Ga2Mg4Y (P4_2/mnm, no. 136), (211) face by r2SCAN -> non-dissociative H2 adsorption energy with the r2SCAN functional -0.21 eV
HfZn2Ge (P4/mmm), (111) surface by r2SCAN -> workfunction 4.46 eV